First-principles data

CdPb<sub>3</sub>Se<sub>4</sub> in I4/mmm, ordered I4/mmm structure
functional: DFT-PBEsol
atomic volume: 27.0 Å^3/atom

C<sub>6</sub>H<sub>2</sub>B<sub>2</sub>Cl<sub>2</sub>Se<sub>4</sub> in P-1, 2 GPa
functional: r²SCAN+D3(BJ)
theoretical smallest valence-to-conduction band gap at the same k-point: 3.025 eV